Calculated properties

[HSE06 on r2SCAN+rVV10 geometries] W-doped 180° (100) domain wall (W on the Hf site) in the polar orthorhombic Pca2_1 phase of Hf0.5Zr0.5O2, with the tetragonal pattern reversed and the polar layers in register, cations ordered in planes that alternate along c, charge +2, defect at (0, 0, 0) of the non-polar parent's cell, one defect per 51 Å² of wall, wall moving with oxygen crossing the cation plane (remark: not checked against measurements): Eb of the pristine domain wall (same wall area) = 0.106 eV
[r2SCAN+rVV10] O-site vacancy defect within a 180° ferroelectric domain wall lying in the (100) plane of tetragonal PbTiO3, coherently strained on SrTiO3, defect in the +2 charge state at (0.5, 0.5, 0) of the non-polar reference cell, areal defect density on the wall 1/65 Å⁻², flat-wall migration (remark: not checked against measurements): Eb of the pristine domain wall (same wall area) = 0.317 eV
[PBEsol on r2SCAN+rVV10 geometries] wurtzite AlN with Hf replacing Al at the 180° domain wall on (10-10), IDB* boundary (zigzag), defect carrying charge +1, sheet density of one defect per 185 Å², wall translated with a flat profile (remark: not checked against measurements): Eb of the pristine domain wall (same wall area) = 5.594 eV
[HSE06 on r2SCAN+rVV10 geometries] Zr in place of Al at the 180° domain wall on (10-10) in wurtzite AlN, the zigzag inversion boundary IDB*, charge +1, one defect per 93 Å² of wall, wall moving held flat (remark: not checked against measurements): Eb of the pristine domain wall (same wall area) = 3.071 eV
[r2SCAN+rVV10] Al vacancy at the 180° domain wall on (10-10) in wurtzite AlN, IDB* boundary (zigzag), defect carrying charge -3, sheet density of one defect per 93 Å², wall translated with a flat profile (remark: not checked against measurements): Eb of the pristine domain wall (same wall area) = 3.109 eV
[HSE06 on r2SCAN+rVV10 geometries] La on the Zr sublattice paired with a missing O atom at the 180° ferroelectric domain wall on (010) in polar orthorhombic (Pca2₁) ZrO2, opposite sign of tetragonal distortion in the two domains, no polar-layer offset, local Pbca structure, defect of charge +1 at fractional coordinates (0, 0, 0) and (0.25, -0.25, 0.25) of the paraelectric parent, 3-coordinated oxygen site, wall area 54 Å² per defect, oxygen crosses the cation plane as the wall moves (remark: not checked against measurements): Eb of the pristine domain wall (same wall area) = 0.768 eV
[r2SCAN+rVV10] Sc_Al + O_N complex at the (21-30)-plane 180° domain wall in wurtzite AlN, IDB*-type boundary kinked every 2½ cells, advancing by displacement of its kinks, defect in the +1 charge state occupying (0.333, 0.667, 0) and (-0.333, 0.333, 0) of the non-polar parent structure's cell, 123 Å² of wall per defect (remark: not checked against measurements): Eb of the pristine domain wall (same wall area) = 1.518 eV
[r2SCAN on r2SCAN+rVV10 geometries] Y on the Hf sublattice paired with a missing O atom at the 180° ferroelectric domain wall on (100) in polar orthorhombic (Pca2₁) Hf0.5Zr0.5O2, tetragonal pattern preserved, polar layers aligned, layered cation ordering along c, charge state +1, defect at (0, 0, 0) and (0.25, -0.25, 0.25) in the nonpolar parent cell, 3-fold coordinated O site, one defect per 51 Å² of wall area, wall motion with O remaining inside its cation tetrahedron (remark: not checked against measurements; depends on the cell's width): Eb of the pristine domain wall (same wall area) = 0.292 eV
[HSE06 on r2SCAN+rVV10 geometries] La on the Hf sublattice paired with a missing O atom at the 180° ferroelectric domain wall on (110) in polar orthorhombic (Pca2₁) Hf0.5Zr0.5O2, with the tetragonal pattern reversed and the polar layers in register, cations ordered in planes that alternate along c, charge +1, defect at (0, 0, 0) and (0.25, -0.25, 0.25) of the non-polar parent's cell, 3-fold O site, one defect per 74 Å² of wall, wall moving with oxygen crossing the cation plane (remark: not checked against measurements; depends on the cell's width): Eb of the pristine domain wall (same wall area) = 0.283 eV
[r2SCAN+rVV10] polar orthorhombic Pca2₁ Hf0.5Zr0.5O2 with an O vacancy at the 180° domain wall on (100), with the tetragonal pattern reversed and the polar layers in register, cations ordered in planes that alternate along c, charge +2, defect at (0.25, 0.25, 0.25) of the non-polar parent's cell, 4-fold O site, one defect per 51 Å² of wall, wall moving with oxygen crossing the cation plane (remark: not checked against measurements): Eb of the pristine domain wall (same wall area) = 0.112 eV
[r2SCAN on r2SCAN+rVV10 geometries] wurtzite GaN with Be replacing Ga at the 180° domain wall on (10-10), IDB* boundary (zigzag), defect carrying charge -1, sheet density of one defect per 99 Å², wall translated with a flat profile (remark: not checked against measurements): Eb of the pristine domain wall (same wall area) = 3.418 eV
[PBEsol on r2SCAN+rVV10 geometries] Ce-doped 180° (100) domain wall (Ce on the Hf site) in the polar orthorhombic Pca2_1 phase of Hf0.5Zr0.5O2, with the tetragonal pattern reversed and the polar layers in register, cations ordered in planes that alternate along c, charge 0, defect at (0, 0, 0) of the non-polar parent's cell, one defect per 51 Å² of wall, wall moving with oxygen crossing the cation plane (remark: not checked against measurements): Eb of the pristine domain wall (same wall area) = 0.116 eV